We ran r²SCAN on CdSiAsP (I212121) (on the lattice of ZnSiAsP) and found that its static k value is 11.9.
We ran GGA-PBEsol on Cs<sub>2</sub>NaAlH<sub>6</sub> (Fm-3m, No. 225) and found that its static k value is 9.2.
We ran r²SCAN on CdBr<sub>3</sub> (C2, No. 5) (remark: doubtful: it relaxed to a cell whose proportions differ from the given one's by over 8%) and found that its static k value is 6.7.
When NaLiSrSiO4 (I-4) (-3% biaxial strain in the (001) plane) is calculated with r²SCAN, the static k value is 8.6.
We ran GGA-PBEsol on indium arsenate (InAsO<sub>4</sub>) (I-4, No. 82) and found that its static k value is 5.7.
We ran GGA-PBEsol on Rb4BeAs2 (R-3m) (on the lattice of Cs4BeAs2) (remark: doubtful) and found that its static k value is 10.3.
We ran r²SCAN on yttrium oxyorthogermanate (Y<sub>2</sub>GeO<sub>5</sub>) (Cmc2<sub>1</sub>, No. 36) (ε<sub>biax</sub> = +2% in the (001) plane, all other strains zero) and found that its static k value is 14.4.
When NaGaSe2O8 (C2/m) (on the lattice of AgGaSe2O8) is calculated with r²SCAN, the static k value is 8.3.
When Ga<sub>3</sub>ScO<sub>6</sub> (R-3, No. 148) is calculated with GGA-PBEsol, the static k value is 36.1.
We ran GGA-PBEsol on YAl3O6 (R3) and found that its static k value is 14.0.
We ran GGA-PBEsol on MgCdHgS<sub>3</sub> (P3m1, No. 156) (remark: doubtful) and found that its static k value is 11.9.
When LaAgMo2O8 (I-4) (at 20 GPa) is calculated with r²SCAN, the static k value is 15.8.
When NaIBr2 (P63/mmc) is calculated with GGA-PBEsol (remark: doubtful), the static k value is 7.8.
We ran GGA-PBEsol on yttrium disilicate (Y<sub>2</sub>Si<sub>2</sub>O<sub>7</sub>) (Fd-3m, No. 227) and found that its static k value is 16.4.
When Be<sub>3</sub>ZnCd<sub>2</sub>S<sub>4</sub>Se<sub>2</sub> (P1, No. 1) is calculated with GGA-PBEsol, the static k value is 9.6.
We ran r²SCAN+D3(BJ) on tetragonal yttrium niobate (+1.5% uniaxial deformation along [001]) and found that its static k value is 18.5.
We ran GGA-PBEsol on CsLiMgO<sub>2</sub> (C2/m, No. 12) and found that its static k value is 12.0.
When LaIrH<sub>6</sub> (R-3m, No. 166) (+1.2% biaxial strain parallel to (11-20)) is calculated with r²SCAN, the static k value is 29.0.
We ran GGA-PBEsol on KNaSnF<sub>6</sub> (P312, No. 149) (constrained to the KNaTiF<sub>6</sub> lattice) and found that its static k value is 4.8.
We ran r²SCAN on CaCdHgF<sub>6</sub> (Imm2, No. 44) and found that its static k value is 8.5.
We ran r²SCAN on CaMg2Se3 (Immm) and found that its static k value is 19.9.
When CdMgS<sub>2</sub> (Pmn2<sub>1</sub>, No. 31) (uniaxial strain ∥ [001]: +2.4%, transverse dimensions constant) is calculated with r²SCAN+D3(BJ)-ATM, the static k value is 7.6.
We ran GGA-PBEsol on Li<sub>2</sub>YLuS<sub>4</sub> (I-4m2, No. 119) and found that its static k value is 19.9.
When Ca2H3Br (P-3m1) is calculated with r²SCAN, the static k value is 13.5.